DFT results

According to r2SCAN+rVV10//rev-vdW-DF2, AlCl3(ads) on Mo(321) (remark: the same calculation in rev-vdW-DF2 missed its lab check; some starts fell apart, so it may be short-lived) has an adsorption energy ΔE_ads (exothermic negative) of -3.89 eV and a formation energy E_f with respect to solid aluminum and gaseous HCl and H2 of -7.01 eV.

According to HSE06-D3//r2SCAN+rVV10, RuO4/hydroxylated m-HfO2(-111), OH density 2.3 nm⁻² terminal and 2.3 nm⁻² bridging (molecularly adsorbed at 0.76 per nm²) (remark: not checked against measurements) has an adsorbate binding energy Eb (more negative = stronger binding) of -1.19 eV.